DFT results

α-quartz SiO2 in P3221, S on O's site next to a vacancy of Si, charge +1, spin 1/2, about C1 symmetry, nucleus: Si with 4 O at 1.58 to 1.82 Å, part of the defect, 5.61 Å from the atom with the most spin / DD-PBE0 on HSE06 geometries (remark: this charge is never the stable one; the isotropic part lacks core polarization) / isotropic ²⁹Si hyperfine coupling a: -0.01 MHz / axial ²⁹Si hyperfine coupling b (A∥ = a + 2b): -0.10 MHz
F-terminated m-HfO2(-111) (18.3 F nm⁻²), C atom (bonded to 3 H and S) of intact adsorbed MeSH, θ = 0.76 nm⁻² / HSE06 ΔSCF on r2SCAN+rVV10 geometries (remark: its lab check passed, but had no case like this; the surface is metastable, as it has a lower form; a bond of the surface opens) / core-level C 1s binding energy (from the vacuum level of the adsorbate-free surface, calibrated to one measured line): 291.58 eV